Simulation summary

C18H10F2N2 (P2_1/c) by r²SCAN+D3(BJ) -> atomic volume 9.5 A^3/atom